Computed values

formula & case & theory & change of volume by one atom of As on N's site [Å³] \\
\hline
rock salt TaN & dilute As dopant & DFT-r2SCAN & 14.2 \\